DFT results

Cs2Ti4Cr2O13 (space group C2/m) was studied in PBE+U, where its lattice parameter a equals 16.12 angstrom, its unit-cell edge length b equals 3.960 angstrom, its c equals 9.076 angstrom and its β (conventional cell) equals 100.3 °.